Computed values

gaseous Al2(C7H17N2O)2(Me)4 (C7H17N2O has SMILES CN(C)CC([O-])CN(C)C) (from the crystal with space group P-1, 1 formula unit per primitive cell, hypothetical packing copied from the In analogue, an ordered model of a disordered crystal) was studied in rev-vdW-DF2, where its smallest harmonic vibrational wavenumber ν̃_min equals 15 cm⁻¹.